{"formula": "CHF₃ on hydroxylated β-Ga₂O₃(010) (5.8 terminal and 5.8 bridging OH per nm²)", "case": "coverage 0.73 per nm², intact", "xc": "rev-vdW-DF2//r2SCAN+rVV10", "remark": "not checked against measurements", "adsorbate binding energy E_b (more negative = stronger binding) [eV]": -0.42}
{"formula": "surface step H₂* → 2 H* over Si-terminated NiSi₂(111) carrying 13.0 Ni per nm²", "case": "1.15 nm² cell", "xc": "harmonic transition-state theory on RPBE//rev-vdW-DF2", "log10(k_f/s⁻¹) at 200 °C": 7.9, "log10(k_f/s⁻¹) at 300 °C": 8.7, "log10(k_f/s⁻¹) at 400 °C": 9.3, "log₁₀(k_−1/s⁻¹), reverse step, per site with θ = 1 for each reacting adsorbate, T = 300 °C": 12.1, "base-10 logarithm of the reactive sticking coefficient at 300 °C": -3.1}
{"formula": "a-InGaZnO (In:Ga:Zn = 2:3:1)", "case": "Ga atom (bonded to 4 O; 3.22 Å from the defect) at interstitial H (charge +1; as a hydroxyl; nearest metals Ga at 2.5 Å, In at 2.6 Å, In at 2.8 Å, In at 2.8 Å and In at 3.1 Å)", "xc": "r2SCAN", "remark": "not checked against measurements; a learned potential made the glass; without the cell's charged background, about 0.2 eV higher per unit of positive charge; with the core hole its sign may differ", "initial-state Ga 1s core-level binding energy shift relative to the Ga average in the defect-free film [eV]": -0.24, "initial-state ΔBE(Ga 1s) vs. the same atom without the defect [eV]": 0.08}
{"formula": "reactant complex of the gas-phase oxidative addition CuCp + SiH2Cl2 → CuH(SiHCl2)Cp", "case": "singlet", "xc": "PBE0-D3(BJ)//ωB97X-D3(BJ)", "remark": "not checked against measurements", "enthalpy minus the summed enthalpies of the isolated reactants, all at 298 K [kJ/mol]": -82.7}
{"formula": "amorphous Si₂N₂O surface with 1.7 NH₂/nm², 3.4 OH/nm² and 3.4 NH/nm²", "case": "etch step (*N)(*O)2SiF + HF(g) → (*N)(*O)SiF2 + *OH (HF breaking the Si-O back bond), at the Si that starts bonded to F at 1.59, O at 1.62, O at 1.62 and N at 1.70 Å, whose 1.62 Å bond breaks, 1.18 nm² cell", "xc": "r2SCAN+rVV10", "remark": "not checked against measurements; its edge-sharing tetrahedra may be unusually reactive; one patch of a glass that a learned potential made; one site of one small amorphous model; the surface is metastable, as it has a lower form", "energy change on forming the product from the separated reactants [eV]": -0.46}
{"formula": "Li segregated to the coincidence interface between Cu(111) and Ru(0001)", "case": "one solute atom per 0.72 nm², matched at 13:12 surface cells, rotated by 16.1°, Ru strained by -2.7% and -2.7%", "xc": "PBEsol", "remark": "the same calculation in r2SCAN missed its lab check; an idealized interface, with no sites tried inside the Ru; the conductor would break within itself first", "ΔW_sep per solute atom (Rice-Wang), solute on the Cu fracture surface, negative for embrittlement [eV]": -0.64}
{"formula": "slab model of the monoclinic ZrO₂ (-111) surface (P21/c, free-standing, 6 cation layers)", "case": "bare, doped with 2 Dy for Zr and 1 O vacancy per 44 Å² cell, dopants in the outermost cation layer", "xc": "r2SCAN+rVV10", "remark": "not checked against measurements", "solution energy per Dy from bixbyite-type (C-type) Dy₂O₃, precipitating monoclinic ZrO₂ [eV per Dy]": -0.294, "doping-induced change in the vacuum level difference (dopant-side surface minus opposite surface) [eV]": -0.98}
{"formula": "bare Ru(0001)", "case": "band of the Ru-O stretch of O bonded to Mo and Ru (one mode per cell) at the reacting site after the step MoO2Cl* → MoO2* + Cl* (earlier: MoO2Cl2 dissociates at its bond to Cl), 1.0 nm² cell", "xc": "r2SCAN+rVV10", "remark": "not checked against measurements; the product may have lower forms", "out-of-plane IR intensity per cell [km/mol]": 6.0}
{"formula": "m-zirconium oxide", "case": "Ag(Zr) center, charge 0, spin 1/2, about C1 symmetry, nucleus: Zr with 7 O at 2.05 to 2.29 Å, 2.12 Å from the atom with the most spin", "xc": "DD-PBE0 on HSE06 geometries", "remark": "a lower, rearranged state exists; the isotropic part is numerically unsure by about 3 MHz; the isotropic part lacks core polarization", "isotropic component of the ⁹¹Zr hyperfine tensor [MHz]": 10.8}
{"formula": "MoPt2-type WPt₂", "xc": "r2SCAN+SOC", "remark": "not checked against measurements", "ballistic conductance per unit area across the (001) plane [×10¹⁵ S/m²]": 0.444, "ballistic conductance per unit area across the (100) plane [×10¹⁵ S/m²]": 1.17, "ballistic conductance per unit area across the (010) plane [×10¹⁵ S/m²]": 0.702, "ballistic conductance per unit area across the (110) plane [×10¹⁵ S/m²]": 1.02, "ballistic conductance per unit area across the (101) plane [×10¹⁵ S/m²]": 1.12, "ballistic conductance per unit area across the (011) plane [×10¹⁵ S/m²]": 0.659}
{"formula": "P substituting for Si at the coincidence interface of Si-terminated CoSi2(111) with Si-terminated 3C-SiC(111)", "case": "one solute atom per 1.10 nm², matched at 9:13 surface cells, rotated by 13.9°, SiC strained by 1.5% and 1.5%", "xc": "RPBE", "remark": "not checked against measurements; an idealized interface, with no sites tried inside the SiC", "lowest segregation energy, referenced to a substitutional site in bulk CoSi₂ (negative values favour segregation) [eV]": -0.62}
{"formula": "elementary step Al(CH₃)₃Cl(ads) + Cu(ads) → Al(CH₃)₂Cl(ads) + Cu(CH₃)(ads) on θ-CuAl₂(101) (Al/Cu termination)", "xc": "harmonic transition-state theory on optB88-vdW//rev-vdW-DF2", "remark": "the same calculation in rev-vdW-DF2 missed its lab check on barriers; the barrier may be too low, as DFT didn't follow the whole path", "log₁₀(k_−1/s⁻¹), reverse step, per site with θ = 1 for each reacting adsorbate, T = 300 °C": 5.8}
{"formula": "a-InGaZnO₄ functionalized with OH at 6.9 groups/nm²", "case": "surface O atom (bonded to Ga and In, and to Ta of the adsorbate; 0.4 Å below the adsorbate-free surface's top heavy atom) beside the adsorbed product of the step O-H* + Ta(NtBu)(NEt2)3 → O-Ta(NtBu)(NEt2)2* + HNEt2, coverage 0.86 per nm²", "xc": "r2SCAN+rVV10", "remark": "one small patch, and a learned potential made the glass; the surface is metastable, as it has a lower form; the product may have lower forms", "bonded O–Ga distance [Å]": 1.96, "bonded O–In distance [Å]": 2.08, "O–Ta(ads) bond length [Å]": 2.02}
{"formula": "a-InGaZnO (In:Ga:Zn = 3:2:1)", "case": "O atom (neighbours Ga at 1.87 Å (which has 4 O), Zn at 1.91 Å (3 O), In at 2.18 Å (5 O), In at 2.48 Å (6 O); 2.47 Å from the defect) at an O vacancy (charge +2; the missing O was bonded to 2 In, 1 Ga and 1 Zn; nearest metals In at 2.3 Å, In at 2.3 Å, Ga at 2.3 Å, Zn at 2.4 Å and Ga at 3.6 Å)", "xc": "r2SCAN ΔSCF", "remark": "not checked against measurements; a learned potential made the glass; includes a lasting rearrangement of the glass; without the cell's charged background, about 0.2 eV higher per unit of positive charge", "ΔE_B(O 1s) with respect to the pristine-film O average [eV]": 1.43}
{"formula": "gas-phase reaction Al(CH3CH(CH3)O)(CH3)2 + Si(OH)3(Si(OH)3) → Al(CH3CH(CH3)O)(Si(OH)3)(CH3) + Si(OH)3(CH3)", "case": "second reactant: a molecular model of an oxygen vacancy, which is an Si-Si bond; surface modeled: silica", "xc": "ωB97X-D3(BJ)", "newly formed Al–Si bond distance in product 1 [Å]": 2.43, "BO_Mayer(Al–Si) of the new bond in product 1": 0.91, "Hirshfeld atomic charge of aluminum in product 1 [e]": 0.52, "d(Si–C) of the new bond in the second product [Å]": 1.85, "Mayer bond order of the second product's new silicon–carbon bond": 1.15, "Hirshfeld charge on Si in the second product [e]": 0.52}
{"formula": "V_O–2H complex near the a-Al₂O₃/β-Ga₂O₃(-201) interface", "case": "3.3 Å into the β-Ga2O3 from interface 1", "xc": "HSE06", "remark": "one site in one model; the passivant doesn't stay bonded at the defect", "integrated spin density in charge state +3 [μB]": 1, "peak single-atom spin from Hirshfeld population analysis, on Ga, in the +3 charge state [μB]": 0.26}
{"formula": "aqueous conversion of [Zn(C2H2N3)(C2H3N3)(H2O)4]⁺ (octahedral, singlet, ligand bound by 2 ring N, protonated at ring N) to [Zn(C2H2N3)(C2H3N3)(H2O)3]⁺ (trigonal bipyramidal, singlet, ligand bound by 2 ring N, protonated at ring N)", "case": "balanced by liquid water; ligand, in any protonation state: 1,2,4-triazole", "xc": "r2SCAN-D4/SMD//B3LYP-D4 with no outer waters", "remark": "not checked against measurements", "standard-state Gibbs free energy change (25 °C) [kJ/mol]": -1.9}
{"formula": "Al-terminated Ni₂Al₃(10-11) under thermal ALD of Ni₂Al₃ with CpNi(NO) and Al(CH₃)₃ pulses in that sequence", "case": "doses: 10 Pa for 2 s then 100 Pa for 10 s, with 5 s purges", "xc": "a mean-field microkinetic model on rev-vdW-DF2 (worse than guessing on published processes)", "remark": "this model missed its lab check; growth from the precursor alone may be false; the model has no sink for the precursor's carbon, so any that stays limits growth; no growth of Ni2Al3, with solid C favoured; that may be false, as this functional puts deposition too far uphill; the co-reactant alone keeps depositing its own metal; not yet steady", "net Al growth per cycle at 400 °C [atoms/nm²]": 0.013, "net Ni growth per cycle at 400 °C [atoms/nm²]": 0.00}
{"formula": "gallium(III) nitride", "case": "Sc(Ga)–Nᵢ complex, charge +2, spin 1/2, about Cs symmetry, nucleus: N with 3 Ga at 1.92 to 1.96 Å and 1 Sc at 2.03 Å, 2.8 Å from the atom with the most spin, mean of 2 alike", "xc": "HSE06", "net p-electron spin within the atom's projector augmented-wave sphere [electrons]": 0.012}
{"formula": "O vacancy in amorphous In–Nb–O with a cation ratio In:Nb of 5:1", "case": "mean over sites, Fermi level at the conduction band minimum, against ½O2", "xc": "HISS", "remark": "a learned potential made the glass; not checked against measurements; single trapped electrons weren't searched, and may be lower in hybrids", "charged-state formation energy (q = +2) [eV]": 4.02}
{"formula": "aqueous cleavage of the Si-O bond of Si(CH=CH2)(CH3)2-OSiH3 (a cluster model of a silylated oxide or low-k film) by HF", "case": "3 further explicit waters, etchant at 1 mol/L, associative path", "xc": "r2SCAN-D4/SMD//B3LYP-D4", "remark": "this method missed its lab check; in ωB97M-V/SMD it lies below a neighboring minimum, so is no barrier from that side", "free energy at 25 °C of the transition state TS2 for Si–O cleavage with 2-fold H transfer relative to the reactants at infinite separation [kJ/mol]": 87.7}
{"formula": "beta-trisilicon tetranitride", "case": "Auᵢ center, charge +1, no free-carrier scattering, 1e20 defects/cm³, averaged over directions", "xc": "HSE06 (partly with r2SCAN force constants) + T-matrix and Boltzmann transport", "remark": "the same calculation in r2SCAN missed its lab check on dopants that give free carriers; the defect's scattering is probably a little low; this method makes the pure crystal's conductivity far too high", "κ_L at 200 K [W m-1 K-1]": 163, "κ_L at 400 K [W m-1 K-1]": 88.9, "κ_L at 600 K [W m-1 K-1]": 59.4}
{"formula": "adsorbed Al(C₂H₅)₂(acac) on NiAl(100) with Al termination", "case": "acac: acetylacetonate", "xc": "RPBE//rev-vdW-DF2", "remark": "the same calculation in rev-vdW-DF2 missed its lab check on binding energies", "ΔG_ads (harmonic approximation, 200 °C, 10 Pa) [eV]": 0.46, "ΔG_ads (harmonic approximation, 300 °C, 10 Pa) [eV]": 0.80, "ΔG_ads (harmonic approximation, 400 °C, 10 Pa) [eV]": 1.13}
{"formula": "elemental silicon", "case": "Au(Si)–Bi(Si) complex, in its lowest form at each charge", "xc": "r2SCAN", "remark": "the spin is unsure", "lowest principal elastic dipole moment at charge +1 and E_F = E_v (positive sign: defect expands the lattice) [eV]": 4.6, "intermediate principal value of the elastic dipole tensor (positive = expansive) for charge state +1, Fermi level at the VBM [eV]": 12.5, "elastic dipole tensor, max. principal value (q = +1, E_F at VBM, > 0 for expansion) [eV]": 17.6}